Calculated properties

At the VASP (PBEsol) level, the ScIr (B2) structure at a richness in iridium of 0.7 shows a proportion of {100} facets of 18.8 %, an avg. workfunction of 3.16 eV and an average surface stress τ_avg of 1.86 N/m.
According to PBE surface energies in the Wulff construction, the YMg (B2) structure at a richness in magnesium of 1 has a proportion of {100} facets of 17.7 % and a dominant facet fraction of 61.2 %.